DFT results

crystal; case; theory; shortest Si–Co bond length between adsorbate and surface [Å]; shortest adsorbate-surface Si-Si bond length [Å]; r_max(Cl–Si), adsorbate-internal bonds [Å]; intra-adsorbate Si–Si bond length [Å]
SiCl2SiCl3 adsorbed on Si-terminated CoSi2(111) precovered with 2.0 Co(Cp) per nm²; slab cell with a surface area of 1.49 nm²; rev-vdW-DF2; 2.22; 2.83; 2.17; 2.40